Calculated properties

CdSnS₂ (P-6m2, hexagonal) by r2SCAN -> formation energy -0.5 eV/atom
ZrCu2Zn (Fm-3m) by PBEsol -> formation energy -0.2 eV/atom